DFT results

We ran rev-vdW-DF2 on atomic H adsorbed on Ru(0001) precovered with 1.9 Me-amd per nm² (1.59 nm² cell, Me-amd: N,N'-dimethylacetamidinate) and found that its net Bader charge on the adsorbate is -0.28 e, its work function change on adsorption is 0.18 eV and its highest harmonic wavenumber of the adsorbate is 1080 cm-1. We ran rev-vdW-DF2 on SiH3SiH2 on Ni/Si-terminated NiSi(111) with 1.7 preadsorbed CH2CHCH2 per nm² (in-plane cell area 1.16 nm²) and found that its net Bader charge on the adsorbate is -0.10 e, its work function change on adsorption is -0.08 eV and its highest harmonic wavenumber of the adsorbate is 2153 cm-1. When NH3 adsorbed on Mo(110) precovered with 1.8 CH2CHCHCH2 per nm² (1.12 nm² cell) is calculated with rev-vdW-DF2 (remark: the layer has a lower arrangement that the search missed), the net Bader charge on the adsorbate is 0.03 e, the work function change on adsorption is -0.47 eV and the highest harmonic wavenumber of the adsorbate is 3425 cm-1. When Rh(CF3C(O)CC(CF3)O)(CO)2 on Rh(100) is calculated with rev-vdW-DF2, the net Bader charge on the adsorbate is -1.30 e, the work function change on adsorption (one adsorbate per 1.82 nm²) is 0.41 eV and the highest harmonic wavenumber of the adsorbate is 2003 cm-1.